Ta4Co7Cu in C2/m, -1% biaxial strain in the (100) plane by PBEsol -> longest center-to-vertex distance in the Cu coordination polyhedron 2.369 angstrom, strain perpendicular to the (100) plane 0.745 %
Mn3NiCu2Al6 in P2/m, at 3 GPa by PBE -> longest center-to-vertex distance in the Cu coordination polyhedron 2.806 angstrom, ΔV/V0 -2.195 %